Computed values

DFT-LDA predicts that the (100) surface of SrHN (space group Cmcm) (12.9 Å film) (remark: doubtful: it includes the strain energy of another functional's geometry) has a surface energy σ of 0.6 J/m^2. r2SCAN+D3(BJ) gives In2GaP2Sb(010) surface (space group Imm2, no. 44) (18.8-Å-thick slab) a surface energy σ of 0.9 J/m^2. DFT (PBEsol) gives LaAuZn2(001) surface (space group Cmcm, no. 63) (6.8-Å-thick slab) a surface energy σ of 1.1 J/m^2. DFT-LDA gives ordered AlP0.5Sb0.5(11-20) surface (space group R3m, no. 160) (8.2-Å-thick slab) (remark: doubtful: it includes the strain energy of another functional's geometry) a surface energy σ of 0.7 J/m^2. DFT (PBEsol) gives CaCu2Al(11-20) surface (space group R3m, no. 160) (6.3-Å-thick slab) a surface energy σ of 1.2 J/m^2. DFT (PBEsol) gives UCuPO(100) surface (space group P4/nmm, no. 129) (7.4-Å-thick slab) a surface energy σ of 1.6 J/m^2. DFT (PBEsol) predicts that BaSrCdPBi(100) surface (space group Cmc2_1, no. 36) (4.6-Å-thick slab) has a surface energy σ of 0.7 J/m^2. r2SCAN meta-GGA gives the (110) surface of Zr2Cu (space group I4/mmm) (9.0 Å film) a surface energy σ of 1.9 J/m^2.